{"compound": "ScAgTe2", "space_group": "P-3m1", "system": "(10-10) surface, 10.8 Å film", "method": "HISS+SOC", "IP [eV]": 5.7}
{"compound": "MgPbSe2", "space_group": "C2/m, No. 12", "system": "(100) face, 4.0 Å film", "method": "DFT-r2SCAN", "IP [eV]": 5.0}
{"compound": "Tl2ReCl6", "space_group": "Fm-3m", "system": "(111) surface, 11.2 Å film", "method": "DFT-r2SCAN", "remark": "not the ground state", "IP [eV]": 6.2}
{"compound": "AuGaS2", "space_group": "Cc, No. 9", "system": "(010) face, 8.4 Å film", "method": "HISS", "IP [eV]": 6.8}